First-principles data

Sn4HgSeTe4 in I4mm by TM => electronic density of states near the Fermi level (within about 0.2 eV) 0.282 states/eV per atom
MgV₂O₄ in Cmcm, orthorhombic, spin-restricted by DFT (r2SCAN) => electronic density of states near the Fermi level (within about 0.4 eV) 0.623 states/eV per atom, energy relative to the solution obtained from ferromagnetic initial spins 478.8 meV per V atom